Simulation summary

first TS of the aqueous Sn(OH)$_{3}$-OSn(OH)$_{3}$ + H$_{2}$SO$_{4}$ reaction (Sn-O bond breaking, cluster model of SnO$_{2}$), 3 further explicit waters, etchant at 1 mol/L, its parts already together, a path on which the metal first binds the new group; at this point: Sn-O forms / ωB97M-V/SMD//B3LYP-D4 / WBI(Sn–O, forming): 0.07